Calculated properties

InGaZnO4 in the amorphous state, Zn atom (bonded to 4 O; 2.86 Å from the defect) at an O vacancy holding one H (charge +1; as H on metal; the missing O was bonded to 1 In, 1 Ga and 2 Zn; nearest metals Zn at 2.1 Å, Ga at 2.1 Å, In at 2.1 Å, Zn at 2.3 Å and Zn at 3.3 Å) by r2SCAN (remark: not checked against measurements; a learned potential made the glass; without the cell's charged background, about 0.2 eV higher per unit of positive charge; with the core hole its sign may differ) → Zn 1s BE shift (initial state only) vs. mean Zn BE of the defect-free film -0.26 eV, ΔE_B(Zn 1s, initial state) with respect to the same site in the defect-free cell 0.06 eV
clean W(110), reaction F* + BF2* → BF3 (ligand's removal by a reducing agent's fragment; following BF3 → BF2* + F*; the grafted B is bonded to two W of the surface), 1.13 nm² simulation cell by r2SCAN+rVV10 (remark: not checked against measurements) → forward activation energy 0.28 eV, reverse reaction barrier relative to the adsorbed product state 0.39 eV
Sn2Zr (space group Fddd, no. 70), crystal structure from r²SCAN, cell edges a, b, c in order of increasing length by r2SCAN with spin–orbit coupling + Boltzmann transport with a constant mean free path (remark: the same calculation in r2SCAN missed its lab check; the mean Hall coefficient's sign depends on the scattering that is assumed) → ordinary low-field Hall coefficient R_H for B ∥ a at 295 K (negative for electrons) 2.77 ×10⁻¹⁰ m³/C, ordinary low-field Hall coefficient R_H for B ∥ b at 295 K (negative for electrons) 2.10 ×10⁻¹⁰ m³/C, low-field ordinary Hall coefficient R_H at 295 K for B ∥ c 0.791 ×10⁻¹⁰ m³/C, directionally averaged low-field Hall coefficient R_0 at T = 295 K 1.89 ×10⁻¹⁰ m³/C
non-crystalline In–Ga–Zn oxide with [In]:[Ga]:[Zn] = 3:2:1, metal atom (of those within 4 Å) whose 1s level changes most at an O vacancy (charge +2) by LAK ΔSCF on r2SCAN geometries (remark: not checked against measurements; a learned potential made the glass) → dispersion (1 s.d.) of indium 3d core-level shifts among the 4 such sites occupied by indium 0.19 eV
AlH(N(CH3)3) adsorbed on Cu(111) by optB88-vdW//rev-vdW-DF2 (remark: the same calculation in rev-vdW-DF2 missed its lab check; some starts fell apart, so it may be short-lived) → E_form using solid Al and CH4, NH3 and H2 gases as references 1.12 eV
anatase TiO2 (112) (bulk I41/amd, free-standing slab, 8 cation layers), clean surface by HSE06 on r2SCAN+rVV10 geometries (remark: this method missed its lab check; the k-mesh can miss a band edge) → mean bulk-based ionization potential (IP) of the top and bottom surfaces 8.93 eV
Si, Be at an interstitial site (Be_i), most stable configuration of each charge state by DD-r2SCAN → isotropic elastic dipole in charge state +2 with the Fermi level at the VBM (positive for lattice expansion) 2.4 eV
O-precovered Ru(0001) (0.25 ML, hcp sites, 2×2), surface O atom (bonded to 3 Ru, and to Ga of the adsorbate; level with the adsorbate-free surface's top heavy atom) beside intact adsorbed GaEt3, adsorbate coverage of 0.99 per nm² by PBEsol ΔSCF on r2SCAN+rVV10 geometries (remark: its lab check passed, but had no case like this; at best metastable, as a reacted form is lower) → E_B(O 1s) (E_F = 0, calibrated to one experimental line) 530.85 eV
S segregated to the Ir(111)/Ru(0001) coherent interface, one impurity atom per 0.77 nm², near-coincidence match of 1:1 surface cells, in-plane rotation 0°, misfit accommodated by straining the ruthenium 0.5% and 0.5% by RPBE (remark: the same calculation in r2SCAN missed its lab check; an idealized interface, with no sites tried inside the Ru; the conductor would break within itself first) → Rice-Wang change in work of separation per solute atom, solute on the Ir fracture surface (negative if embrittling) -4.43 eV
lanthanum and niobium co-doped tetragonal-phase HfO2 (P42/nmc), at 6.25% and 6.25% of cation sites, respectively, lattice-matched to the polar phase's (001) plane under 0% biaxial strain, own minimum-energy orientation, cation disorder from a single Hf28La2Nb2O64 SQS by LDA (remark: not checked against measurements) → shortest lattice parameter of the pseudocubic cell 5.017 Å, intermediate pseudocubic lattice constant 5.046 Å, longest cell edge in the pseudocubic setting 5.203 Å
amorphous HfO2 between TiN(001) electrodes with 5.2 more O per nm², O vacancy (2.1 Å into the amorphous HfO2 from the electrode's outer plane; nearest its centre are O at 0.8 Å, Hf at 2.1 Å and Ti at 2.3 Å) in a stack by PBEsol on r2SCAN geometries (remark: atoms' shifts narrowly missed their lab check; one small model of the interface; the stack has a lower, rebuilt form; includes a wider rearrangement of the stack; atoms move off their sites) → defect-induced initial-state O 1s core-level shift for one atom 3.4 Å from the defect center 0.42 eV, defect-induced initial-state Ti 2p binding-energy shift averaged over 2 atoms 3.4 Å from the defect center 0.01 eV, initial-state O 1s BE shift due to the defect for the atom with the lower of 2 distinct values 3.5 Å from its center 0.03 eV, defect-induced O 1s core-level binding energy shift (initial-state approximation, single atom at 3.5 Å from the defect centre, higher-valued of 2 groups there) 0.34 eV
perovskite SrTiO3:Mg,W (1 Mg_Ti + 1 W_Ti per 4 f.u.), stress-free P-1 cell, most stable atomic arrangement found by LDA (remark: not checked against measurements) → calculated energy band gap 2.2 eV